Calculated properties

hydroxylated α-cristobalite SiO2(101) (single silanols, 4.9 OH/nm²), band of the O-H stretch of OH bonded to Si (2 modes per cell) at the reacting site before the step O-SiMe3* + AlCl3 → O-AlCl2* + SiMe3Cl (earlier: SiMe3(NMe2) binds at O-H and loses NMe2 as HNMe2), simulation cell of 1.6 nm²; r²SCAN+rVV10 (remark: not checked against measurements); integrated IR absorption intensity per cell, polarised along the surface normal 33 km/mol